Relaxed structures from a DFT study of C on In's site at the P core of the 90° Shockley partial in InP (F-43m)

They can include metastable forms and reference structures, such as a clean host or a free molecule. Learned potentials proposed many of the starting structures, and made any amorphous part.

The defect in the dipole's cell (CIn287P288, charge -1), relaxed in r2SCAN:
576
Lattice="20.4103 -20.5032 0.021 22.9027 20.5032 -0.0398 0 0 16.707" pbc="T T T"
P 11.421 -10.651 0.026
P 21.164 -7.258 0
P 28.314 -7.275 -0.001
In 30.719 -6.45 0.005
In 8.948 -6.361 0.019
P 30.812 -3.887 0.006
P 8.845 -3.807 0.018
In 3.937 -2.979 0.009
In 18.96 -2.989 -0.003
P 19.375 -0.453 -0.007
In 1.084 0.424 0.004
In 8.176 0.401 0.037
P 36.868 2.942 -0.006
P 22.079 2.99 -0.007
P 29.389 3.007 -0.015
In 17.381 3.892 -0.002
In 24.499 3.865 -0.005
P 17.443 6.435 0.007
P 24.601 6.423 -0.002
In 19.832 7.281 -0.003
In 27.021 7.274 0.008
In 34.309 7.268 -0.001
P 12.643 9.774 -0.018
P 19.834 9.832 0.001
P 27.049 9.837 -0.002
In 15.02 10.651 0.006
In 22.228 10.697 -0.01
In 29.469 10.695 0.013
P 14.962 13.206 0.039
P 22.164 13.255 -0.02
P 29.434 13.258 -0.012
In 24.569 14.107 -0.023
P 3.511 -0.441 0.068
In 31.86 3.816 0.134
P 31.88 6.393 0.051
In 14.55 0.583 0.197
P 33.929 -0.582 0.849
In 12.057 0.589 1.46
P 35.981 -0.612 1.735
P 12.766 -3.716 1.93
In 12.681 -6.293 2.032
P 30.042 -0.484 2.01
In 25.392 0.438 2.003
In 40.809 0.441 2.036
P 11.426 3.031 2.011
In 6.749 3.89 2.032
In 13.789 3.933 2.046
In 9.064 7.273 2.027
P 20.747 16.652 2.016
In 23.152 17.507 2.033
P 22.806 20.058 2.045
P 17.609 -17.509 2.091
In 20.02 -16.652 2.097
P 19.909 -14.096 2.095
P 27.08 -14.067 2.066
In 15.029 -13.263 2.1
In 22.317 -13.243 2.092
P 15.043 -10.682 2.095
P 22.291 -10.686 2.089
P 29.448 -10.69 2.075
In 31.857 -9.905 2.083
In 10.217 -9.754 2.121
In 17.472 -9.822 2.095
In 24.692 -9.822 2.088
P 31.844 -7.371 2.087
P 17.536 -7.255 2.099
P 24.738 -7.267 2.085
P 10.235 -7.167 2.105
In 19.967 -6.404 2.09
In 27.141 -6.422 2.081
P 27.27 -3.865 2.071
P 5.199 -3.812 2.11
P 20.147 -3.845 2.09
In 36.446 -3.142 2.066
In 22.586 -2.975 2.063
In 29.67 -3.031 2.086
In 7.63 -2.915 2.144
In 15.302 -2.932 2.062
P 15.916 -0.444 2.119
P 22.954 -0.428 2.065
In 4.765 0.426 2.132
In 18.291 0.418 2.112
P 4.384 2.974 2.072
P 18.515 2.976 2.084
P 25.715 2.99 2.072
In 35.531 3.72 2.082
In 28.166 3.84 2.094
In 20.907 3.851 2.088
P 35.507 6.323 2.072
P 21.007 6.41 2.087
P 28.241 6.408 2.096
P 13.841 6.466 2.08
In 16.239 7.275 2.084
In 23.407 7.281 2.089
In 30.675 7.255 2.147
P 16.226 9.824 2.094
P 23.43 9.843 2.082
P 30.705 9.837 2.103
In 18.616 10.678 2.079
In 25.84 10.704 2.085
P 18.548 13.233 2.067
P 25.797 13.267 2.072
In 20.935 14.098 2.061
In 28.215 14.132 2.079
In 34.208 -6.492 2.184
P 34.079 -3.956 2.224
P 7.221 -0.378 2.254
P 33.027 2.885 2.257
In 32.36 0.396 2.634
P 12.321 -0.42 3.855
In 37.046 0.423 3.998
In 11.649 -2.885 4.088
P 26.459 -0.441 4.142
P 39.53 -0.437 4.06
In 28.846 0.422 4.058
P 14.927 2.965 4.118
P 7.872 3.1 4.141
In 39.272 3.834 4.135
In 10.265 3.931 4.11
P 10.255 6.472 4.117
P 24.378 16.655 4.134
In 19.579 17.522 4.122
P 21.215 -17.522 4.183
In 23.617 -16.665 4.184
P 16.272 -14.106 4.183
P 23.503 -14.11 4.18
In 25.899 -13.256 4.172
In 18.693 -13.249 4.181
P 11.425 -10.676 4.199
P 18.682 -10.688 4.179
P 25.856 -10.704 4.174
In 28.254 -9.878 4.168
In 13.84 -9.765 4.175
In 21.097 -9.832 4.177
P 21.157 -7.273 4.176
P 28.253 -7.338 4.174
P 13.874 -7.179 4.153
In 30.664 -6.597 4.18
In 16.33 -6.365 4.184
In 23.565 -6.405 4.172
In 9.028 -6.231 4.196
P 30.656 -4.075 4.169
P 37.637 -3.894 4.186
P 16.468 -3.803 4.191
P 23.722 -3.85 4.169
P 9.061 -3.625 4.199
In 3.892 -2.991 4.181
In 18.949 -2.974 4.182
In 26.13 -2.99 4.162
P 3.512 -0.447 4.175
P 19.378 -0.439 4.239
In 1.105 0.428 4.151
In 14.719 0.394 4.194
In 21.808 0.428 4.188
P 29.359 2.948 4.2
P 22.096 2.982 4.17
P 36.832 2.971 4.158
In 17.314 3.83 4.158
In 24.515 3.852 4.165
P 17.406 6.39 4.167
P 24.618 6.419 4.17
In 34.31 7.237 4.17
In 12.652 7.281 4.165
In 19.798 7.258 4.167
In 27.035 7.289 4.179
P 12.637 9.819 4.169
P 19.812 9.817 4.164
P 27.075 9.86 4.17
In 15.035 10.634 4.192
In 22.207 10.686 4.164
In 29.499 10.742 4.182
P 14.997 13.177 4.232
P 22.146 13.246 4.151
P 29.503 13.324 4.161
In 17.366 14.056 4.172
In 24.55 14.101 4.152
In 31.854 3.764 4.349
P 31.88 6.351 4.252
In 32.952 -3.139 4.442
In 8.35 0.581 4.382
P 32.267 -0.644 5.123
In 10.838 0.581 5.649
P 30.196 -0.635 5.966
P 36.102 -0.509 6.157
In 40.786 0.426 6.151
P 11.429 3.028 6.173
P 18.489 2.973 6.25
In 13.821 3.846 6.22
In 20.894 3.84 6.249
P 13.835 6.401 6.233
In 9.065 7.267 6.219
P 23.423 9.833 6.249
P 25.785 13.252 6.238
In 20.945 14.102 6.241
In 28.202 14.112 6.239
P 20.76 16.659 6.236
In 23.161 17.52 6.231
P 22.819 20.073 6.197
P 17.585 -17.52 6.268
In 20.004 -16.665 6.269
P 19.898 -14.106 6.272
P 27.079 -14.073 6.274
In 22.308 -13.254 6.269
In 15.067 -13.224 6.273
P 15.058 -10.655 6.259
P 22.282 -10.694 6.268
P 29.45 -10.691 6.258
In 31.853 -9.885 6.284
In 10.218 -9.762 6.284
In 17.487 -9.814 6.267
In 24.682 -9.831 6.26
P 17.549 -7.253 6.259
P 24.723 -7.277 6.266
P 31.842 -7.348 6.292
P 10.234 -7.174 6.279
In 27.128 -6.452 6.269
In 19.978 -6.403 6.267
In 12.678 -6.298 6.264
P 27.223 -3.899 6.273
P 5.177 -3.839 6.256
P 20.16 -3.849 6.267
P 12.753 -3.714 6.269
In 29.619 -3.131 6.254
In 36.462 -3.064 6.294
In 22.598 -2.983 6.284
In 7.596 -2.921 6.261
In 15.269 -2.918 6.298
P 6.977 -0.434 6.315
P 22.978 -0.439 6.274
In 4.606 0.42 6.297
In 18.129 0.427 6.308
In 25.389 0.448 6.269
P 4.374 2.979 6.258
P 25.701 2.998 6.266
In 35.624 3.833 6.296
In 6.75 3.88 6.257
In 28.141 3.852 6.266
P 20.997 6.403 6.252
P 28.235 6.417 6.272
P 35.553 6.4 6.263
In 16.226 7.242 6.257
In 23.4 7.271 6.251
In 30.669 7.265 6.318
P 16.232 9.791 6.271
P 30.701 9.843 6.274
In 18.619 10.656 6.257
In 25.834 10.691 6.253
P 18.568 13.21 6.253
In 34.225 -6.514 6.351
P 15.668 -0.381 6.416
P 34.142 -3.975 6.535
P 33.21 2.924 6.454
In 33.82 0.435 6.867
P 10.566 -0.441 8.027
In 29.179 0.425 8.236
In 37.329 0.39 8.195
In 25.893 -13.207 8.346
P 25.876 -10.658 8.349
In 28.281 -9.827 8.344
P 13.905 -7.225 8.329
P 16.509 -3.842 8.346
In 11.27 -2.906 8.257
P 19.375 -0.452 8.345
P 39.717 -0.458 8.289
P 26.685 -0.432 8.284
In 21.78 0.441 8.334
P 7.927 2.975 8.323
P 22.077 2.992 8.344
P 29.404 2.975 8.333
P 15.003 3.094 8.332
In 39.275 3.849 8.332
In 10.29 3.882 8.273
In 17.379 3.891 8.343
In 24.496 3.866 8.346
P 10.251 6.427 8.299
P 17.441 6.434 8.343
P 24.598 6.424 8.348
In 12.654 7.231 8.32
In 19.829 7.281 8.343
P 12.644 9.769 8.331
P 19.833 9.832 8.344
P 27.047 9.835 8.347
In 22.226 10.697 8.338
P 22.165 13.255 8.329
P 29.432 13.257 8.336
In 17.372 14.03 8.344
In 24.568 14.109 8.329
P 24.426 16.664 8.307
In 19.544 17.482 8.348
P 21.208 -17.522 8.358
In 23.606 -16.662 8.361
P 16.278 -14.091 8.366
P 23.508 -14.102 8.357
In 18.699 -13.237 8.363
P 11.42 -10.66 8.378
P 18.686 -10.674 8.36
In 13.848 -9.796 8.354
In 21.103 -9.819 8.359
P 21.166 -7.258 8.361
P 28.315 -7.275 8.356
In 8.947 -6.362 8.368
In 16.349 -6.395 8.351
In 23.58 -6.391 8.362
In 30.72 -6.449 8.384
P 30.796 -3.885 8.382
P 37.576 -3.93 8.424
P 8.844 -3.808 8.364
P 23.792 -3.832 8.379
In 3.939 -2.978 8.355
In 18.961 -2.988 8.353
In 26.233 -2.973 8.412
P 3.512 -0.441 8.42
In 1.085 0.425 8.357
In 8.175 0.4 8.388
P 36.863 2.931 8.369
P 31.887 6.357 8.404
In 27.019 7.272 8.358
In 34.306 7.258 8.354
In 15.036 10.607 8.366
In 29.467 10.694 8.36
P 15.001 13.151 8.404
In 14.547 0.582 8.547
In 31.882 3.768 8.504
In 33.174 -3.094 8.791
P 33.893 -0.6 9.336
In 12.055 0.584 9.812
P 35.976 -0.644 10.129
P 12.761 -3.715 10.28
P 17.617 -17.504 10.447
In 20.028 -16.647 10.449
P 19.915 -14.091 10.448
P 27.075 -14.072 10.42
In 22.323 -13.237 10.445
P 15.045 -10.677 10.449
P 22.302 -10.679 10.443
P 29.442 -10.703 10.426
In 31.851 -9.934 10.437
In 17.474 -9.819 10.45
In 24.704 -9.813 10.444
P 31.844 -7.408 10.443
P 24.759 -7.256 10.445
In 19.967 -6.4 10.448
In 27.164 -6.411 10.45
In 12.678 -6.293 10.383
In 22.574 -2.968 10.44
In 15.296 -2.931 10.411
P 30.113 -0.482 10.409
P 22.963 -0.423 10.414
In 25.407 0.447 10.354
In 40.823 0.447 10.4
P 4.382 2.973 10.424
P 11.423 3.026 10.363
P 18.51 2.98 10.434
P 25.717 2.998 10.423
In 28.174 3.83 10.442
In 6.747 3.886 10.386
In 13.787 3.926 10.397
In 20.903 3.854 10.437
P 35.511 6.333 10.43
P 21.003 6.412 10.436
P 28.244 6.402 10.44
P 13.84 6.457 10.429
In 16.246 7.242 10.435
In 9.059 7.262 10.381
In 23.403 7.283 10.438
P 16.245 9.782 10.446
P 23.429 9.843 10.431
P 30.703 9.837 10.449
In 18.628 10.655 10.437
In 25.839 10.704 10.435
P 18.572 13.206 10.436
P 25.798 13.266 10.422
In 20.952 14.084 10.425
In 28.216 14.132 10.428
P 20.809 16.64 10.404
In 23.196 17.512 10.397
P 22.819 20.059 10.403
In 15.032 -13.258 10.456
In 10.215 -9.751 10.47
P 17.537 -7.252 10.454
P 10.232 -7.165 10.455
P 27.425 -3.861 10.501
P 5.203 -3.812 10.457
P 20.139 -3.84 10.453
In 7.633 -2.916 10.493
P 15.913 -0.443 10.47
In 4.767 0.426 10.485
In 18.287 0.423 10.461
In 35.525 3.732 10.454
In 30.677 7.255 10.486
In 34.23 -6.604 10.552
In 36.358 -3.169 10.569
In 29.876 -3.038 10.58
P 7.223 -0.379 10.605
P 33.046 2.863 10.635
P 33.984 -4.119 11.049
In 32.395 0.376 11.229
P 12.32 -0.421 12.208
In 11.647 -2.885 12.441
P 39.534 -0.433 12.414
In 28.838 0.433 12.416
In 37.046 0.437 12.357
P 21.223 -17.516 12.536
In 23.624 -16.658 12.538
P 16.281 -14.095 12.537
P 23.511 -14.102 12.533
In 18.702 -13.241 12.534
In 25.907 -13.242 12.525
P 18.69 -10.68 12.532
P 25.879 -10.687 12.528
In 28.281 -9.851 12.52
In 13.841 -9.756 12.527
In 21.106 -9.825 12.53
P 21.167 -7.266 12.529
P 28.311 -7.305 12.527
P 13.872 -7.172 12.505
In 30.723 -6.513 12.529
In 16.327 -6.361 12.537
In 23.575 -6.397 12.527
In 9.027 -6.229 12.548
P 16.454 -3.799 12.544
P 23.751 -3.842 12.524
In 3.914 -2.992 12.538
In 18.929 -2.965 12.533
In 26.171 -2.997 12.525
P 3.521 -0.449 12.529
P 26.454 -0.44 12.491
In 1.117 0.434 12.506
In 14.719 0.393 12.547
In 21.804 0.438 12.532
P 14.925 2.963 12.472
P 22.093 2.991 12.52
P 36.848 2.988 12.513
P 7.869 3.094 12.495
In 17.314 3.824 12.516
In 39.283 3.846 12.488
In 10.262 3.922 12.463
In 24.513 3.859 12.515
P 17.407 6.382 12.531
P 24.617 6.425 12.52
P 10.251 6.462 12.47
In 19.8 7.247 12.525
In 12.651 7.262 12.519
In 27.036 7.289 12.524
In 34.311 7.257 12.52
P 12.638 9.795 12.522
P 19.82 9.803 12.525
P 27.075 9.86 12.519
In 22.214 10.677 12.522
In 29.498 10.744 12.529
P 22.16 13.235 12.513
P 29.502 13.326 12.512
In 17.371 14.021 12.532
In 24.56 14.097 12.509
P 24.409 16.652 12.495
In 19.613 17.532 12.478
P 11.425 -10.659 12.55
P 31.276 -4.014 12.559
C 33.09 -3.897 12.61
P 37.698 -3.926 12.563
P 9.06 -3.625 12.553
P 19.373 -0.432 12.588
P 29.369 2.962 12.55
P 31.879 6.383 12.599
In 15.054 10.56 12.551
P 15.029 13.083 12.59
In 8.35 0.577 12.736
In 31.861 3.804 12.69
P 32.208 -0.76 13.62
In 10.838 0.578 14.005
P 33.93 -4.034 14.209
P 30.141 -0.564 14.37
In 29.826 -3.1 14.519
In 36.284 -3.041 14.483
P 36.047 -0.472 14.483
In 40.794 0.432 14.499
P 11.428 3.025 14.529
P 22.827 20.074 14.547
P 17.594 -17.514 14.619
In 20.011 -16.66 14.623
P 19.905 -14.1 14.625
P 27.075 -14.077 14.627
In 15.08 -13.204 14.624
In 22.314 -13.248 14.622
P 22.292 -10.688 14.621
P 29.442 -10.703 14.613
P 15.065 -10.639 14.611
In 31.846 -9.914 14.634
In 10.219 -9.754 14.638
In 17.493 -9.805 14.618
In 24.694 -9.824 14.61
P 31.828 -7.387 14.637
P 24.743 -7.269 14.614
P 10.233 -7.167 14.634
P 17.55 -7.247 14.61
In 34.196 -6.536 14.64
In 19.978 -6.399 14.615
In 27.149 -6.441 14.608
In 12.678 -6.294 14.619
P 27.385 -3.899 14.562
P 5.183 -3.841 14.619
P 20.145 -3.845 14.609
P 12.749 -3.711 14.625
In 22.577 -2.977 14.611
In 7.601 -2.922 14.62
P 22.964 -0.434 14.618
In 25.372 0.462 14.606
P 4.372 2.978 14.613
P 18.489 2.974 14.61
P 25.7 3.009 14.614
In 13.821 3.842 14.577
In 20.895 3.839 14.606
In 6.748 3.877 14.611
In 28.141 3.866 14.61
In 35.643 3.879 14.64
P 13.834 6.396 14.592
P 21 6.401 14.612
P 28.233 6.429 14.622
P 35.565 6.438 14.611
In 16.229 7.229 14.626
In 9.06 7.258 14.571
In 23.404 7.268 14.608
P 23.427 9.83 14.609
P 30.7 9.859 14.627
In 18.625 10.643 14.616
In 25.838 10.688 14.607
P 18.576 13.193 14.614
P 25.79 13.248 14.596
In 20.95 14.094 14.594
In 28.206 14.11 14.595
P 20.796 16.653 14.575
In 23.186 17.523 14.584
In 15.264 -2.915 14.655
P 6.978 -0.435 14.672
In 4.608 0.42 14.653
In 18.13 0.428 14.663
In 30.663 7.285 14.666
P 16.238 9.775 14.651
P 15.668 -0.379 14.77
P 33.218 3.032 14.799
In 33.754 0.539 15.135
P 10.568 -0.44 16.385
In 37.319 0.399 16.503
P 37.523 -3.911 16.598
In 26.221 -2.976 16.641
In 33.201 -3.027 16.649
In 39.915 -3.016 16.644
In 11.271 -2.905 16.617
P 39.707 -0.452 16.625
P 26.636 -0.428 16.63
In 29.102 0.465 16.553
In 10.29 3.884 16.628
P 21.208 -17.522 16.714
In 23.606 -16.662 16.717
P 16.281 -14.086 16.717
P 23.508 -14.102 16.712
In 18.702 -13.235 16.716
In 25.892 -13.207 16.701
P 18.686 -10.672 16.712
P 25.876 -10.658 16.703
In 13.85 -9.791 16.708
In 21.104 -9.819 16.708
In 28.281 -9.826 16.698
P 13.906 -7.221 16.683
In 16.35 -6.393 16.704
In 23.578 -6.393 16.701
P 16.508 -3.841 16.699
P 23.783 -3.835 16.682
In 21.779 0.44 16.687
P 7.928 2.976 16.677
P 15.005 3.096 16.689
In 39.278 3.854 16.68
P 10.252 6.43 16.653
In 12.655 7.236 16.678
In 17.346 14.048 16.673
P 24.424 16.663 16.67
